Computed values

With ωB97M-V//ωB97X-D3(BJ), we obtain for gaseous Ru(CO)(CNMe)⁻ (anion of: carbonyl(methyl isocyanide)ruthenium) a ground-state spin multiplicity of 2.

With r2SCAN+rVV10, we obtain for polar orthorhombic HfO2 whose cation sites are 3.12% Y and 3.12% Sc, with 1.56% of the O sites vacant to compensate (cell and ions relaxed to zero stress, single Hf30YScO63 SQS cell) (remark: not checked against measurements) a mean optical permittivity of 4.68.

Calculations on Ag_Si in silicon (Si) (charge 0, spin 1/2, about Cs symmetry, nucleus: Si with 4 Si at 2.35 to 2.36 Å, 3.78 Å from the atom with the most spin, mean of 4 alike) with r2SCAN on HSE06 geometries (remark: not the lowest state that a search found; not HSE06's ground state; may be spin-contaminated; sensitive to the k-mesh; rough, as it's sensitive to the k-mesh; the isotropic part lacks core polarization) yield an isotropic ²⁹Si hyperfine coupling a of -23.8 MHz and an axial ²⁹Si hyperfine coupling b (A∥ = a + 2b) of -4.41 MHz.

Calculations on scission of surface-bound CHCH(C)O into surface-bound CHCHO and a carbon adatom on Mo(111) with optB88-vdW//rev-vdW-DF2 (remark: the same calculation in rev-vdW-DF2 missed its lab check) yield an activation barrier from the adsorbed reactant of 0.92 eV.

Calculations on the reaction butanal → butanal* (bound by its C and its O) on a-Al2O3 (7.2 OH/nm²) (1.11 nm² periodic slab model) with r2SCAN+rVV10 (remark: this method missed its lab check on barriers; one patch of a glass that a learned potential made; the slab has a lower form) yield a transition-state energy (relative to the separated reactants) of -0.64 eV.

Calculations on the gas-phase ion-pair dissociation e⁻ + MoOF3 → MoF3⁺ + O⁻ + e⁻ with ωB97M-V//ωB97X-D3(BJ) (remark: not checked against measurements) yield a thermochemical threshold energy at 0 K of 13.87 eV.

Calculations on the gas-phase dissociation ZnH(SMe) → Zn(SMe) + H with r2SCAN-D4//ωB97X-D3(BJ) (remark: not checked against measurements) yield a bond dissociation energy at 0 K of 3.24 eV.

With RPBE//r2SCAN+rVV10, we obtain for the reaction O(surface) + F2(g) → 2 F(surface) + 1/2 O2(g) on initially bare α-MoO3(010), after replacing 5.4 O per nm² by 2 F each (1.29 nm² cell) (remark: not checked against measurements; a rebuilt layer, which a real surface needn't reach; the slab may be too thin) a mean reaction energy (from zero up to this coverage) of -3.45 eV.

With HSE06 on r2SCAN geometries, we obtain for an O atom (bonded to 2 In and 1 Zn; 3.90 Å from the defect) at an O vacancy holding two H (charge +2; as one H on metal and a hydroxyl; the missing O was bonded to 1 In and 3 Zn; nearest metals Zn at 1.9 Å, Zn at 2.0 Å, Zn at 2.4 Å, In at 2.6 Å and Ga at 3.1 Å) in a-In–Ga–Zn–O with cation ratio In:Ga:Zn = 1:1:4 (remark: such values missed their lab check; a learned potential made the glass) a quadrupole coupling C_Q of ¹⁷O of 5.18 MHz.

With PBEsol, we obtain for Mg-doped, O-deficient tetragonal Hf0.5Zr0.5O2 (P42/nmc) with Mg on 3.12% of cation sites and compensating vacancies on 1.56% of O sites (film constrained in plane to the (001) net of the polar phase, biaxially strained by -1%, own lowest-energy orientation, alloy modeled by one Zr16Hf15MgO63 SQS) (remark: not checked against measurements) a calculated band gap (counting any defect levels) of 4.12 eV.

Calculations on the reaction AlH2(CH3)* → AlH(CH3)* + H* on Al/Ni-terminated NiAl(110) with rev-vdW-DF2 (remark: this method missed its lab check) yield an activation barrier from the adsorbed reactant of 0.03 eV and an energy of the transition state relative to the gas-phase reactant of -2.14 eV.

Calculations on La_Sc in C-type scandium oxide (Wyckoff 8a site, 6-fold coordinated by O, mean neighbour distance 2.12 Å) with DD-RSH-CAM yield a distance from the La atom to its nearest neighbour, O (charge +2) of 2.25 Å, a displacement of the La atom from the lattice site (charge +2) of 0.70 Å, a distance from the La atom to its nearest neighbour, O (charge +1) of 2.33 Å, a displacement of the La atom from the lattice site (charge +1) of 0.04 Å, a distance from the La atom to its nearest neighbour, O (charge 0) of 2.34 Å and a displacement of the La atom from the lattice site (charge 0) of 0.01 Å.

With HSE06 on r2SCAN geometries, we obtain for a Ga atom (bonded to 5 O; 2.69 Å from the defect) at an O vacancy (charge +2; the missing O was bonded to 3 Ga; nearest metals Ga at 2.2 Å, Ga at 2.3 Å, Ga at 2.7 Å, Ga at 3.3 Å and Ga at 3.8 Å) in a-Ga2O3 (remark: such values missed their lab check; a learned potential made the glass) a quadrupole coupling C_Q of ⁷¹Ga of -8.1 MHz.

With r2SCAN, we obtain for the F_O defect in a-In-Ga-O (In/Ga = 1/5) (at the position of a host O atom formerly bound to Ga (1.87 Å), Ga (1.91 Å) and Ga (1.92 Å)) (remark: a learned potential made the glass; not checked against measurements; one site in one model; in a larger cell the conduction band may take its electrons; includes a lasting rearrangement of the glass) a transition level below conduction band (+1/-1) of -0.99 eV.

With RPBE//r2SCAN+rVV10, we obtain for the reaction Ga(CH3)3(g) + H* → Ga(CH3)2* + CH4(g) (exchange with a surface group; the molecule's C atom bonds to the surface group's H atom, and the rest of the molecule stays on the surface) at a surface N atom on H/AlN(000-1) (three out of four top-layer atoms carry H, 1.00 nm² simulation cell) (remark: not checked against measurements) an adsorption energy before reaction (negative if bound) of -0.39 eV, a reaction energy (from the separated reactants to the separated products) of -0.29 eV and a reaction energy (from the separated reactants to the adsorbed products, before desorption) of 0.02 eV.

With r2SCAN, we obtain for the N_O–F_O center in IGZO (InGaZnO4) (P2/m) (no cation disorder, lowest-energy defect geometry at each charge) (remark: the pair may not be bound; its two charges lie on unlike sites or axes; one charge would lose its carrier to a band; not checked against measurements) a transition level above valence band (+3/+1) of -0.54 eV, a pressure coefficient of the transition level's height above the valence band (+3/+1) of -39 meV/GPa and a pressure coefficient of the transition level's depth below the conduction band (+3/+1) of 59 meV/GPa.

Calculations on h-BN-like AlN with 33.3% Lu substitution on the cation sublattice, layers constrained to be planar (in-plane lattice fixed to that of wurtzite (0001) at -2% biaxial strain, one Al32Lu16N48 special quasirandom structure) with PBEsol (remark: not checked against measurements) yield an energy relative to the wurtzite film of 420.8 meV per formula unit.

With transition-state theory on r2SCAN+rVV10, we obtain for the reaction Si-CH3 + HF → Si-F + CH4 of one molecule with one Si-CH3 bond in amorphous carbon-doped silicon oxide (SiCOH) with a methyl/Si molar ratio of one third (represented by Si30C10O55H30) (attack at the Si of one SiO3C1 unit, 1.83 Å bond taken as typical, leaving C attached to 3 H and 1 Si at 110°, 110° and 112° to this bond) (remark: not checked against measurements; the glass is a bond-switching model; no tunnelling or back reaction) a log10 of the prefactor in s⁻¹ (including the zero-point term, 900 °C) of 12.3.

With r2SCAN+rVV10, we obtain for HF on Ge(100)-(2×1) bearing a SH–H pair on every dimer in the same-side (non-alternating) arrangement along the row (intact molecule, surface coverage 0.78 nm^-2) a shortest hydrogen bond (F-H···S, from the adsorbate's H to the acceptor) of 2.04 Å and a largest change in F-H bond length on adsorption of 0.042 Å.

Calculations on an O atom (neighbours Ga at 1.87 Å (which has 4 O), Ga at 1.94 Å (5 O), In at 2.23 Å (7 O), In at 2.29 Å (6 O)) in amorphous oxide of In and Ga in the atomic ratio 1:1 (sample 4, generated by quenching, no defect introduced) with LAK ΔSCF on r2SCAN geometries (remark: not checked against measurements; a learned potential made the glass) yield a core-level O 1s binding-energy shift (relative to its element's mean in the defect-free film) of 1.02 eV.

With r2SCAN+rVV10, we obtain for the etch step (*O)3SiH + HF(g) → (*O)2SiHF + *OH (HF breaking the Si-O back bond) on OH-terminated SiO2(101) (α-cristobalite, single silanols, 4.9 OH nm⁻²) (lateral cell size: 1.63 nm²) (remark: charges from the smooth valence density) a Bader charge of the reacting Si atom at the transition state of 3.10 e, a Bader charge of the reacting O atom at the transition state of -1.56 e, a Bader charge of the reacting F atom at the transition state of -0.81 e and a Bader charge of the reacting H atom at the transition state of 0.70 e.

With transition-state theory on rev-vdW-DF2//r2SCAN+rVV10, we obtain for HfI4 adsorbed on TiN(111), with a full layer of O in the places of the next N, and H on one O in three (0.93 nm² cell, gas at 10 Pa) (remark: not checked against measurements) a log10 of the equilibrium fractional coverage by the intact molecule, ignoring reactions (250 °C) of -3.3.

With rev-vdW-DF2, we obtain for Ru(acac)2 adsorbed on Ru(0001) precovered with 15.7 Si per nm² (1.59 nm² cell, acac: acetylacetonate) (remark: the search may have missed a lower arrangement of the layer) a shortest bond from adsorbate Ru to surface Si of 2.30 Å, a shortest bond from adsorbate O to surface Si of 1.69 Å, a longest C-C bond length within the adsorbate of 1.51 Å, a longest Ru-O bond length within the adsorbate of 2.30 Å and a longest C-O bond length within the adsorbate of 1.36 Å.

With B3LYP-D4/C-PCM with no outer waters, we obtain for [Au(NO3)(H2O)] in aqueous solution (linear, singlet, ligand bound by 1 O; ligand, in any protonation state: nitrate) a bond length from Au to the ligand's O of 2.046 Å and a bond length from Au to water of 2.078 Å.